Calculated properties

compound, space group, system, functional, result
Rb2CrF5, P4/mmm, +1.5% biaxial strain in the (001) plane, HSE06, calculated energy band gap 5.17 eV
Ga4Al3P4As3, R3m, -, MACE-MPA-0 (machine-learned potential), elastic modulus C44 35.06 GPa; Poisson's ratio from the Hill-averaged bulk and shear moduli 0.292; estimated Vickers hardness (empirical correlation) 5.982 GPa; longitudinal sound velocity v_l (polycrystalline) 5.944 km/s; v_t (polycrystal) 3.219 km/s; Θ_D (elastic) 381.8 K
molybdenum boride (Mo3B4), "Immm, No. 71", -, vdW-DF, calculated energy band gap 0.00 eV
Hg3SSe2, "P3m1, No. 156", -0.8% uniaxial strain parallel to [11-20], Stillinger-Weber (force field), "E_strain 0.315 meV atom⁻¹; uniaxial stress (+ tensile, − compressive) -0.470 GPa"
indium bismuth oxide (InBiO4), "Cmmm, No. 65", "biaxial ε_∥ = +0.75%, (001) plane", LDA, volume per atom 13.2 Å^3/atom
FrRbK2OBr2, "I4mm, No. 107", -, PET-MAD-S 1.6 (machine-learned potential), elastic modulus C44 4.95 GPa; Poisson's ratio from the Hill-averaged bulk and shear moduli 0.259; longitudinal sound velocity v_l (polycrystalline) 2.424 km/s; v_t (polycrystal) 1.382 km/s; Θ_D (elastic) 138.2 K
titanium niobium germanide (Ti2NbGe6), "C222, No. 21", -, r2SCAN+SOC, enthalpy of formation -0.38 eV/atom
intermetallic ZrTiMo, "P3m1, No. 156", -, r2SCAN, electrical resistivity at 300 K 57.5 uOhm cm